Computed values

defect chalcopyrite CdGa<sub>2</sub>Te<sub>4</sub> / r2SCANh / net magnetic moment μ 0.00 μ_B/atom
intermetallic TaMnPt<sub>2</sub>Sn<sub>2</sub> in P-4m2 / DFT-r2SCAN / net magnetic moment μ 0.67 μ_B/atom
Pr<sub>5</sub>Ru<sub>2</sub>O<sub>12</sub> (praseodymium ruthenium oxide) in C2/m / DFT-r2SCAN (remark: 4f moments left out) / net magnetic moment μ 0.00 μ_B/atom
CdClF in P2<sub>1</sub>3 / BEEF-vdW / net magnetic moment μ 0.00 μ_B/atom
CMoN3Ta3 in Imm2 / r2SCAN+rVV10 / net magnetic moment μ 0.00 μ_B/atom
VWF<sub>6</sub> (vanadium tungsten fluoride) in R-3 / r2SCAN+U / net magnetic moment μ 0.62 μ_B/atom
Lu(OH)Se·H<sub>2</sub>O in Pmm2 / r2SCAN+rVV10 / net magnetic moment μ 0.00 μ_B/atom
HfZr3CN3 in Pm-3m / DFT-r2SCAN / net magnetic moment μ 0.00 μ_B/atom
Ag<sub>2</sub>ZrF<sub>8</sub> (silver zirconium fluoride) in I422 / DFT-r2SCAN / net magnetic moment μ 0.00 μ_B/atom
Cs4LiCl5 in P4/m / r2SCAN+rVV10 / net magnetic moment μ 0.00 μ_B/atom
Mn<sub>3</sub>SnC (manganese tin carbide) in Pm-3m / DFT-r2SCAN / net magnetic moment μ 0.00 μ_B/atom; vs measured: saturation moment per atom = 0.42 μB (perovskite, ferromagnetic, per Mn atom)
Cs2MnFeCl6 in P-3m1 / r2SCAN+rVV10 / net magnetic moment μ 0.00 μ_B/atom
intermetallic La<sub>2</sub>Zn<sub>9</sub>Al<sub>8</sub> in R-3m / DFT-r2SCAN / net magnetic moment μ 0.00 μ_B/atom
GdAl3(BO3)4 in R32 / DFT-r2SCAN / net magnetic moment μ 0.35 μ_B/atom
Sc6TiIn in P-6m2 / DFT-PBE / net magnetic moment μ 0.23 μ_B/atom
finnemanite (Pb<sub>5</sub>As<sub>3</sub>O<sub>9</sub>Cl) / r2SCAN+rVV10 / net magnetic moment μ 0.00 μ_B/atom
RbLaMg4As4 in C2/c / DFT-r2SCAN / net magnetic moment μ 0.00 μ_B/atom
HgZrAs2O6 in R-3 / DFT-r2SCAN / net magnetic moment μ 0.00 μ_B/atom
LuRhH<sub>3</sub> (lutetium rhodium hydride) in P4/nmm / DFT-r2SCAN / net magnetic moment μ 0.00 μ_B/atom
NaVSb (sodium vanadium antimonide) in Pmma / DFT-r2SCAN / net magnetic moment μ 0.00 μ_B/atom
PbZrO<sub>4</sub> (lead zirconium oxide) in P-42<sub>1</sub>m / DFT-r2SCAN / net magnetic moment μ 0.00 μ_B/atom
Fr<sub>2</sub>PbF<sub>4</sub> (francium lead fluoride) in Fd-3m / DFT-r2SCAN / net magnetic moment μ 0.00 μ_B/atom
La2SnS5 in Pbam / DFT-PBE / net magnetic moment μ 0.00 μ_B/atom
SrAu<sub>2</sub>(CN)<sub>4</sub> in P4/mmm / DFT-r2SCAN / net magnetic moment μ 0.00 μ_B/atom